DFT results

## Si vacancy near the SiO2/relaxed Si0.5Ge0.5(001) interface, 0.8 Å into the Si0.5Ge0.5 from interface 2, at a site bonded to 1 Ge + 2 O + 1 Si
HSE06 results
remark: one site in one model; this method missed its lab check
73Ge isotropic hyperfine interaction at the main spin-bearing atom, charge state +1: -133.1 MHz

## P on Ge's site with added H near the interface of pseudomorphic Si0.5Ge0.5 on Si(001), 3.5 Å into the Si0.5Ge0.5 from interface 1
HSE06 results
remark: one site in one model; this method missed its lab check
73Ge isotropic hyperfine interaction at the main spin-bearing atom, charge state +1: -41.1 MHz

## B on Si's site with added H near the interface of pseudomorphic Si0.75Ge0.25 on Si(001), depth in Si0.75Ge0.25 = 3.4 Å, relative to interface 1
HSE06 results
remark: one site in one model; the passivant doesn't stay bonded at the defect; its rebonding leaves an atom further out short of a bond; this method missed its lab check
73Ge isotropic hyperfine interaction at the main spin-bearing atom, charge state -1: -114.1 MHz

## Ge vacancy near the interface of a pseudomorphic Ge layer grown on Si(001), d = 2.2 Å into Ge from interface 1, 4 bonded Ge neighbours
HSE06 results
remark: one site in one model; this method missed its lab check
73Ge isotropic hyperfine interaction at the main spin-bearing atom, charge state -1: -221.3 MHz